Compound	Case	Functional	Remark	Surface excess stress per side of the slab, at right angles to the 5.04 Å cell axis (negative if compressive) [N/m]	Absolute off-diagonal in-plane component of the excess stress tensor per face, with one axis along the 5.04 Å cell edge [N/m]
unsupported (001) nanosheet comprising 6 cationic layers of orthorhombic Pca21-Hf<sub>0.5</sub>Zr<sub>0.5</sub>O<sub>2</sub>	[001] polar axis, layer-by-layer Hf/Zr ordering, NH<sub>3</sub> adsorption on both faces (2 per face per 26 Å²), faces assigned by as-cut polarity	r2SCAN+rVV10	not checked against measurements; the film left that phase as it relaxed, and what it became depends on the search	-3.46	0.02